Simulation summary

The (112̄0) facet of CsRhSe₂ in P3̄m1, #164 (film thickness 9.7 Å) was studied in HISS, where its ionization potential (IP) equals 3.63 eV.
A two-dimensional structure of InGaSeTe was studied in r2SCAN+rVV10 (remark: doubtful), where its ionization potential (IP) equals 5.17 eV.
Within EV93, the (001) surface of YWN3 in Cmcm (12.0 Å film) is found to have an ionization potential (IP) of 5.94 eV.
The (100) facet of Na₂MgSnSe₄ in I4̄, #82 (film thickness 17.2 Å) was studied in HSE06, where its ionization potential (IP) equals 6.49 eV.
Within r2SCAN+D3(BJ)-ATM, a two-dimensional structure of AsSBr in P2₁/m, #11 (1L) is found to have an ionization potential (IP) of 6.47 eV.
A two-dimensional structure of BSe in Fmm2, #42 (2-layer) was studied in v2-sregTM (remark: doubtful: the result may owe much to the strain of another method's geometry), where its ionization potential (IP) equals 5.50 eV.
Within WC, the (100) facet of LiAg₃Cl₄ in I4̄2m, #121 (film thickness 11.6 Å) is found to have an ionization potential (IP) of 7.38 eV.
Within r2SCAN, the (110) facet of Sc₂Zr₂O₇ in C2/m, #12 (film thickness 10.6 Å) is found to have an ionization potential (IP) of 7.09 eV.